Cd3Zn4SSe6 in Cm, +0.75% uniaxial strain along [010]; Stillinger-Weber (force field); strain energy E_s 0.386 meV/atom; uniaxial stress σ (positive in tension) 0.672 GPa
C3 Ge4 Si1 in I-42m, +4.5% biaxial (100) strain at constant perpendicular cell length; r2SCAN; strain energy E_s 55.19 meV/atom; average in-plane stress (σ_xx + σ_yy)/2 (tensile > 0) 12.74 GPa
N8 Pb3 Si3 in P-6, under biaxial strain of +1.6% in the (0001) plane; PBEsol; strain energy E_s 4.565 meV/atom; average in-plane stress (σ_xx + σ_yy)/2 (tensile > 0) 3.450 GPa
Ir1 Ru3 Zr2 in R-3m, under biaxial strain of +1.5% in the (0001) plane; r2SCAN; strain energy E_s 8.709 meV/atom; average in-plane stress (σ_xx + σ_yy)/2 (tensile > 0) 5.582 GPa